First-principles data

Task: estimate the MGGAC result for Pb2Hg2Te3Se (Fmm2).
Answer: hole effective mass (harmonic mean over directions) 0.626 m0